Simulation summary

| formula | case | method | remark | ¹¹⁵In NMR quadrupolar coupling parameter C_Q [MHz] |
|---|---|---|---|---|
| am-InGaZnO4 | In atom (bonded to 5 O; 3.03 Å from the defect) at an O vacancy holding one H (charge -1; as H on metal; the missing O was bonded to 2 In and 1 Ga; nearest metals Ga at 2.1 Å, Ga at 2.3 Å, In at 2.6 Å, In at 2.8 Å and In at 3.5 Å) | LAK on r²SCAN geometries | such values missed their lab check, which had only other elements; a learned potential made the glass; it may ionize in a larger cell; metals trap two of the electrons, and in HSE06 such forms are almost never as stable as charge +1 | 98 |
| amorphous In-Zn-O with In:Zn = 1:1 | In atom (bonded to 6 O; 3.38 Å from the defect) at an O vacancy (charge +2; the missing O was bonded to 4 In; nearest metals In at 2.1 Å, In at 2.3 Å, In at 2.3 Å, In at 2.6 Å and Zn at 3.0 Å) | LAK on r²SCAN geometries | such values missed their lab check, which had only other elements; a learned potential made the glass | 120 |
| amorphous oxide with a metal composition of In:Ga:Zn = 5:1:6 | In atom (bonded to 5 O; 3.37 Å from the defect) at interstitial H (charge -1; as H on metal; nearest metals In at 1.8 Å, Zn at 2.2 Å, Zn at 2.5 Å, Zn at 3.2 Å and In at 3.3 Å) | HSE06 on r²SCAN geometries | such values missed their lab check, which had only other elements; a learned potential made the glass; usually not the lowest form at this charge | 228 |
| amorphous oxide with a metal composition of In:Ga:Zn = 3:1:1 | In atom (bonded to 5 O; 3.37 Å from the defect) at an O vacancy holding one H (charge -1; as H on metal; the missing O was bonded to 2 In and 1 Zn; nearest metals Ga at 1.1 Å, Zn at 1.8 Å, Zn at 2.0 Å, In at 3.3 Å and Zn at 3.4 Å) | HSE06 on r²SCAN geometries | such values missed their lab check, which had only other elements; a learned potential made the glass; it may ionize in a larger cell; metals trap two of the electrons, and in HSE06 such forms are almost never as stable as charge +1 | 235 |